First-principles data

We ran one-shot HSE06 on r²SCAN+rVV10 orbitals and geometries on a substrate-free ZrO2 film 6 cation layers thick, cut parallel to the (010) plane of the monoclinic P21/c crystal (NH-for-O exchange at a coverage of 2 per 27 Å² on each surface) (remark: not checked against measurements) and found that its surface energy σ (mean of both faces, relative to the crystal and free NH3 and H2O at 0 K) is 2.51 J m⁻², its relative energy (references: monoclinic P21/c bulk, free NH3 and free H2O, 0 K) is 700.4 meV per cation and its energy per O-to-NH exchange on the clean film by reaction with NH3 and loss of H2O (products minus reactants) is 1.018 eV.
When free-standing TiO2(001) (α-PbO2-type parent phase, Pbcn, No. 60, thickness of 10 cation layers) (indices based on a 4.5 × 5.5 × 4.9 Å unit cell, bare surfaces) is calculated with r²SCAN on r²SCAN+rVV10 geometries (remark: not checked against measurements), the surface energy σ (mean of both faces) is 1.31 J m⁻² and the abs. face-to-face vacuum-level offset is 0.00 eV.
We ran one-shot HSE06 on r²SCAN+rVV10 orbitals and geometries on a free-standing (010) film of 8 cation layers cut from polar orthorhombic (Pca21) Hf0.5Zr0.5O2 (polar axis c, Hf and Zr in alternate planes, with 2 H2O taken up on each face per 27 Å² cell) (remark: the same calculation in r2SCAN+rVV10 missed its lab check) and found that its surface energy σ (mean of both faces, relative to the crystal and free H2O at 0 K) is -0.02 J m⁻² and its binding energy per adsorbed H2O relative to the pristine film (negative for favorable binding) is -1.539 eV.
We ran HSE06 on r²SCAN+rVV10 geometries on a vacuum-separated HfO2 (011) slab containing 8 cation planes and constructed from the non-centrosymmetric orthorhombic structure (space group Pca2_1) (polar axis [001], 37 Å² surface cell with 1 × (N substituted for O on the P+ surface, H⁺ adsorbed on the P− surface)) (remark: not checked against measurements) and found that its surface energy σ (mean of both faces, relative to the crystal and free NH3 and H2O at 0 K) is 1.79 J m⁻², its relative energy (references: monoclinic P21/c bulk, free NH3 and free H2O, 0 K) is 592.5 meV per cation and its parent bulk phase energy with the monoclinic (P21/c) bulk set to zero is 72.4 meV per cation.
We ran RPBE//rev-vdW-DF2 on a (001) slab of Ni2Si [#62] (outer planes as cut: Ni/Ni/Si/Ni at depths of 0.0/0.7/1.3/1.7 Å, axes: 5.0 × 3.7 × 7.0 Å) (remark: not checked against measurements) and found that its surface energy σ (at mid-range chemical potentials) is 2.02 J m⁻².
When a (331) slab of CoSi2 (fluorite-type, no reconstruction, stepped surface with (111) terraces ending in a full Si-Co-Si layer, edge termination ranked third in stability by PBEsol at the midpoint of the chemical potential range, minimum coordination number 4 (on Co), Si-deficient by 1 atom per period with respect to the crystal and its terraces) is calculated with LDA on rescaled PBEsol geometries (remark: not checked against measurements), the surface energy σ (chemical potentials midway between the pure elements' limits) is 2.61 J m⁻².